DFT results

Task: estimate the transition-state theory on RPBE//r2SCAN+rVV10 result for the etch step (*O)SiF3 + CF3(g) → *O• + SiF3(CF3)(g) (CF3• breaking the last Si-O back bond, from the Si side; once the site has reacted with 2 HF) on amorphous SiO2 (4.1 F nm⁻²) (initial Si site coordination: 3 F at 1.56/1.57/1.57 Å + 1 O at 1.60 Å, A_cell = 1.45 nm²) (remark: r2SCAN+rVV10 missed its lab check on barriers; a lower path may exist; one patch of a glass that a learned potential made; one site of one small amorphous model; semilocal DFT tends to lower or remove radicals' barriers; the surface is metastable, as it has a lower form).
Answer: base-10 logarithm of the forward rate per unoccupied site in s⁻¹, from the gas at 1 Torr, 25 °C -53.3, base-10 logarithm of the forward rate per unoccupied site in s⁻¹, from the gas at 1 Torr, 250 °C -30.3 and base-10 logarithm of the forward rate per unoccupied site in s⁻¹, from the gas at 1 Torr, 600 °C -17.9